First-principles data

| compound | space group | system | functional | remark | result |
|---|---|---|---|---|---|
| 4H-silicon carbide | - | interstitial tantalum atom (Ta_i), spin-polarized, total moment 0 μB at charge state +1 and 1 μB at charge state 0 | DD-r2SCAN | a lower electronic state was found; such barriers missed their lab check, and real ones can be far lower | Marcus barrier height for hole trapping at the defect with charge 0 1.80 eV |
| rutile (titania) | - | gallium-on-titanium substitution (GaTi), charge 0, spin 1/2, about C1 symmetry, nucleus: Ti with 6 O at 1.84 to 2.14 Å, 2.14 Å from the atom with the most spin | r2SCAN on HSE06 geometries | in a test radical the isotropic part was over 25% off the all-electron value | ⁴⁷Ti isotropic hyperfine coupling constant 3.75 MHz; ⁴⁷Ti anisotropic hyperfine coupling b (A∥ = a + 2b) -0.23 MHz |
| gaseous CoI2⁻ | - | triplet, anion of: cobalt diiodide | ωB97X-D3(BJ) | - | ZPE 0.035 eV |
| β-Ga2O3 | C2/m | As on Ga's site, octahedral Ga site, charge +2, no free-carrier scattering, 1e20 defects/cm³ | HSE06 (partly with r2SCAN force constants) + T-matrix and Boltzmann transport | the same calculation in r2SCAN missed its lab check on dopants that give free carriers; the defect's scattering is probably a little low; the longest shear waves are probably too slow | mean inverse phonon lifetime at 1 THz from defect-induced force-constant changes alone 0.14 ns⁻¹ |
| cubic yttria | Ia-3, no. 206 | interstitial hydrogen atom (H_i), charge 0, spin 1/2, about C3 symmetry, nucleus: Y with 6 O at 2.27 to 2.29 Å, 4.38 Å from the atom with the most spin, mean of 3 alike | r2SCAN on HSE06 geometries | this charge is never the stable one | integrated spin magnetization in the atom's Voronoi volume 0.002 electrons |
| rock salt Al0.83Sc0.17N with La on 4.17% of the cation sites | - | stress-free, one quasi-random Al38Sc8La2N48 cell | DFT (r2SCAN) | the same calculation in r2SCAN+rVV10 missed its lab check | relative energy (wurtzite phase = 0) 373.1 meV per formula unit |
| amorphous SiO2 with 4.1 OH per nm² | - | inhibitor layer of 1,3-diisopropylimidazol-2-ylidene (bound by IiPr + H* → C9H17N2*), 1.45 nm² cell | rev-vdW-DF2//r2SCAN+rVV10 | r2SCAN+rVV10 missed its lab check on layers' densities and losses; one more molecule would fit; one patch of a glass that a learned potential made; the slab has a lower form | mean reaction energy of the molecules added between 0 and 0.7 per nm² -2.45 eV; mean reaction energy of the molecules added between 0.7 and 1.4 per nm² -1.71 eV |
| a-Si3N4 surface bearing 4.3 NH2 groups and 4.3 NH groups per nm² | - | reaction [C5H7O2]* + Ru(dmpd)2 → dmpd* + [C5H7O2]Ru(dmpd) (Ru(dmpd)2 = bis(2,4-dimethylpentadienyl)ruthenium) at a full inhibitor layer of acetylacetone (enol) (bound by Hacac + NH2* → C5H7O2* + NH3; 3.4 per nm²), less one molecule per cell,, supercell area 1.16 nm², p_gas = 10 Pa | transition-state theory on rev-vdW-DF2//r2SCAN+rVV10 | not checked against measurements; from a constrained structure, not a true saddle; its edge-sharing tetrahedra may be unusually reactive; one patch of a glass that a learned potential made; the slab has a lower form; with estimated vibrations | log10 of the rate constant from the adsorbed state in s⁻¹ at 250 °C -55.5 |